Computed values

Sn5C3Ge2 (space group P3m1)
functional: DFT-PBEsol
cell volume per atom: 20.4 Å³/atom

Hg2CdTe3 (space group P-3m1)
functional: DFT-PBEsol
mean density of states in a window of roughly ±0.2 eV centred on E_F: 0.484 states/eV per atom

Ca6Cd2N (space group Fm-3m)
functional: BEEF-vdW
cell volume per atom: 29.6 Å³/atom

In6N3P2As (space group Pmm2)
functional: vdW-DF-C09
mean density of states in a window of roughly ±0.4 eV centred on E_F: 0.210 states/eV per atom